Simulation summary

Hf3 N8 Ta1 Zr3 (R$\bar{3}$m, rhombohedral) by DFT (r2SCAN) → a-axis lattice constant 6.374 Å, cell length c 15.68 Å